DFT results

Zr₅NbRu₄ (P4/mmm) by DFT (r2SCAN) → formation energy per atom -0.55 eV atom⁻¹
GdCdGa (P6̄2m) by DFT (r2SCAN) → formation energy per atom -0.57 eV atom⁻¹
ordered K₀.₅Na₀.₅CaBi (P4mm) by r²SCAN+rVV10 → formation energy per atom -0.78 eV atom⁻¹
Tl₃Y₂ScTe₆ (C2/m) by r²SCAN+rVV10 → formation energy per atom -1.18 eV atom⁻¹
Ag₈In₂Ga (C2/m) by DFT (r2SCAN) → formation energy per atom -0.01 eV atom⁻¹
Sc₅Ni₂Bi (I4/mcm) by DFT (r2SCAN) → formation energy per atom -0.48 eV atom⁻¹
C₇H₇BF₃KO (Pca2₁) by r²SCAN+rVV10 → formation energy per atom -0.85 eV atom⁻¹
Tl₂AmP₂S₇ (C2/m) by r²SCAN+rVV10 → formation energy per atom -0.80 eV atom⁻¹
BaFePoO₆ (C2) by r²SCAN+U → formation energy per atom -1.57 eV atom⁻¹
Ru₂MnGe (P4/mmm) by DFT (r2SCAN) → formation energy per atom -0.30 eV atom⁻¹
Sc₄Pt₂ZnGa (R3̄m) by DFT (r2SCAN) → formation energy per atom -0.93 eV atom⁻¹
RbTmCl₄ (C2/c) by r²SCAN+rVV10 → formation energy per atom -2.58 eV atom⁻¹
CsCrNpS₄ (P1̄) by r²SCAN+rVV10 → formation energy per atom -1.46 eV atom⁻¹
Cs₂UAs₂S₆ (C2/m) by r²SCAN+rVV10 → formation energy per atom -0.99 eV atom⁻¹
Ni2CuAgN (P4/mmm) by DFT (r2SCAN) → formation energy per atom 0.03 eV atom⁻¹
MgZr₂Mo (P4/mmm) by DFT (r2SCAN) → formation energy per atom -0.01 eV atom⁻¹
La₂Au₁₂Al₇ (P6̄) by DFT (r2SCAN) → formation energy per atom -0.57 eV atom⁻¹
Dy₂Al₃Ge₄ (Cmce) by DFT (r2SCAN) → formation energy per atom -0.47 eV atom⁻¹
Mg₁₄ZrBi (P6̄m2) by DFT (r2SCAN) → formation energy per atom -0.01 eV atom⁻¹
KCd2Zn2P3 (R-3m) by DFT (r2SCAN) → formation energy per atom -0.36 eV atom⁻¹
ErSbO₄ (P2₁/c) by DFT (r2SCAN) → formation energy per atom -2.66 eV atom⁻¹
Pd₃AuBi₂Sb₆ (R3̄) by DFT (r2SCAN) → formation energy per atom -0.23 eV atom⁻¹
ScTiRh₆ (P4/mmm) by DFT (r2SCAN) → formation energy per atom -0.66 eV atom⁻¹
Rb₂KMgF₆ (I4/m) by DFT (r2SCAN) → formation energy per atom -2.90 eV atom⁻¹
La3PtAg (P-1) by DFT (r2SCAN) → formation energy per atom -0.60 eV atom⁻¹
NiH₂I₂ (C2/m) by r²SCAN+U+rVV10 → formation energy per atom -0.15 eV atom⁻¹
CsCo₂Se₂ (I4/mmm) by DFT (r2SCAN) → formation energy per atom -0.61 eV atom⁻¹
MgNpBr₆ (C2/m) by r²SCAN+rVV10 → formation energy per atom -1.62 eV atom⁻¹
ZrWSi (Pnma) by DFT (r2SCAN) → formation energy per atom -0.68 eV atom⁻¹
TlMnRhSe3 (Cmcm) by DFT (r2SCAN) → formation energy per atom -0.58 eV atom⁻¹
AcMnIO6 (P312) by DFT (r2SCAN) → formation energy per atom -1.77 eV atom⁻¹
In₂AlF₆ (C2/m) by DFT (r2SCAN) → formation energy per atom -2.95 eV atom⁻¹